| crystal | space group | system | theory | remark | directionally averaged hole effective mass (harmonic mean) [mₑ] | observed |
|---|---|---|---|---|---|---|
| K<sub>3</sub>TaNb<sub>2</sub>O<sub>9</sub> | P4/mmm | +3.38% [001]/[110] shear strain | PBEsol | doubtful | 1.558 | - |
| γ-copper(I) bromide | F-43m | - | PBEsol | - | 0.369 | hole mass = 1.4 m_e (from emission band temperature shift, exciton-electron collision emission) |
| α-beryllium chloride | Ibam | under biaxial strain of +2% in the (100) plane, other dimensions fixed | LDA | - | 3.042 | - |
| LiCuMn2O4 | P-1 | - | PBE | doubtful: the gap is so narrow that the bands may be inverted | 1.631 | - |